Computed values

When Cs3BiO4 in Imm2 is calculated with r2SCAN+rVV10, the volume is 27 Å³/atom.
We ran r2SCAN meta-GGA on LiAl5S8 in F-43m and found that its volume is 18 Å³/atom.
When TiPd6Tl in P4/mmm is calculated with r2SCAN meta-GGA, the volume is 16 Å³/atom.
We ran r2SCAN+U on CoCrRuO6 in P4_2nm and found that its volume is 10 Å³/atom.
When LaPd2PtSi in I4mm is calculated with r2SCAN meta-GGA, the volume is 19 Å³/atom.
When Zn2GeF6 in P-31m is calculated with r2SCAN meta-GGA, the volume is 13 Å³/atom.
We ran r2SCAN meta-GGA on Ca11Au4In9 in Cmmm and found that its volume is 26 Å³/atom.
When CeNpSbN2 in I4mm is calculated with r2SCAN meta-GGA, the volume is 20 Å³/atom.
When Ni3Sn2Se2 in R-3m is calculated with r2SCAN meta-GGA, the volume is 17 Å³/atom.
We ran r2SCAN meta-GGA on CsCe(SeO4)2 in P-3 and found that its volume is 20 Å³/atom.
When C11H11F5O3S in P-1 is calculated with r2SCAN+rVV10, the volume is 9 Å³/atom.
We ran r2SCAN meta-GGA on Ag2NbV2S6 in P-1 and found that its volume is 20 Å³/atom.